Computed values

rev-vdW-DF2 gives a sheet of LuInI6 in C2 (1 layer) a hole effective mass (harmonic mean over directions) of 0.568 m0.
r²SCAN0 predicts that pilsenite (Bi4Te3) in R-3m (remark: doubtful) has a calculated widest DOS gap near the Fermi level EF of 0.563 eV and a calculated gap between the highest occupied and lowest unoccupied levels of 0.563 eV.
rVV10 gives W4MoS7Se3 in Cm a hole effective mass (harmonic mean over directions) of 0.769 m0.
r²SCAN gives a niobium substitutional on antimony (NbSb) in CuSbS in Pnma, no. 62 (1 in 8) (remark: doubtful) a substitutional energy of 1.01 eV.
rVV10 predicts that a 2D sheet of niobium tetrafluoride in I4/mmm, no. 139 (2 layers) has a vacuum work function of 5.37 eV.
PBEsol gives a zinc substitutional on nickel (ZnNi) (site 1 of 3) in MgNi₂O₄ in C2/m, no. 12 (1 in 8) a spin polarization ratio near the Fermi energy of 76.13 %, a net μ_spin per cell of 5.98 Bohr magnetons and a largest atomic spin magnetic moment of 0.777 Bohr magnetons.
PBEsol predicts that an indium substitutional on lead (InPb) in Na₂Pb₂S₃ in P1̄, no. 2 (1 in 10) has a substitutional energy of 0.61 eV.
LDA gives Si substituting for Sn in VPd9Sn2 in P4/mmm (1 in 4) (remark: doubtful: it includes the strain energy of another functional's geometry) a substitutional energy of 0.30 eV.
HISS predicts that ordered In₁.₅Al₀.₅O₃(112̄0) in P6̄m2, no. 187 (3.4 Å film) has an E_vac − E_VBM of 8.23 eV.
HSE06 predicts that Sc4AsSb2Bi in P2/m has a density of states N(E) averaged over approximately EF ± 0.4 eV of 0.121 states/eV per atom.
r²SCAN+rVV10 predicts that V₄FeGe₃(100) in I4/mcm, no. 140 (9.4 Å film) (remark: doubtful) has a density of states N(E) averaged over approximately EF ± 0.2 eV of 0.692 states/eV per atom, a spin polarization ratio near the Fermi energy of 10.03 % and a largest atomic spin magnetic moment of 2.726 Bohr magnetons.
r²SCAN gives Hf₈Co₄SnSb₃ in Cm, no. 8 a density of 11.55 g/cm^3, a nearest-neighbor distance averaged over all atoms of 2.591 Å, a unit-cell edge length a of 11.26 Å, a unit cell dimension b of 7.464 Å, a cell length c of 8.085 Å and a lattice angle β of the conventional cell of 114.7 degrees.
HISS predicts that Ir₂Ni₈Zn in C2/m, no. 12 has a calculated band-gap energy of 0.00 eV.
HSEsol gives B₅N₄P(100) in I4̄, no. 82 (12.1 Å film) an electron affinity of 4.12 eV.
PBEsol gives a (100)-oriented slab of Pd₂ZnIn₂ (about 10 Å thick (on the ordered crystal's own axes), with Sn for the outermost In) a density of states N(E) averaged over approximately EF ± 0.2 eV of 0.338 states/eV per atom.
PET-OMAD-S (machine-learned potential) gives SrO₃(100) in Aea2, no. 41 (11.7 Å film) a surface formation energy of 0.49 J/m².
r²SCAN gives a neutral missing tantalum atom (VTa) in SrTa₃O₆ in R3m, no. 160 (50-atom cell, from the pure elements) a formation energy of -0.59 eV.
PBEsol gives an aluminum substitutional on gallium (AlGa) (next to 6 Ga, 3 Rh, 4 Ru and 1 Sc) in ScRu₂RhGa₄ in R3̄m, no. 166 (1 in 16) a substitutional energy of -0.58 eV.
PBEsol gives K₂TiBr₄I₂ in C2/m, no. 12 (remark: without LO-TO splitting) a highest Γ-point phonon frequency of 255 cm⁻¹.
PBEsol predicts that a germanium substitutional on boron (GeB) in Ca₃BSbO₃ in P6₃/mmc, no. 194 (1 in 6) has a substitutional energy of 3.85 eV.
PBEsol predicts that Sr₂ZnGeN in P2₁/m, no. 11 has a softest optical mode frequency at q = 0 (negative if unstable) of 53.84 cm⁻¹.
r²SCAN gives Ta substituting for Hf (6-fold site) in Hf5Si4 in P41212 (1 in 20) a density of states N(E) averaged over approximately EF ± 0.4 eV of 0.449 states/eV per atom.
r²SCAN+D3(BJ) predicts that a bismuth substitutional on tellurium (BiTe) in Pt₃TeSSe₄ in P3m1, no. 156 (1 in 4) has a unit-cell edge length a of 3.764 Å, a cell length c of 15.40 Å, an avg. dopant–NN distance (3 neighbors) of 2.717 Å and a per-atom volume change ΔV/V0 of -0.751 %.
GAM gives a (101̄0)-oriented slab of Mg₃Sc₃Pd₂Au (about 12 Å thick (on the ordered crystal's own axes), with Ca for the outermost Mg) a density of states N(E) averaged over approximately EF ± 0.2 eV of 0.969 states/eV per atom.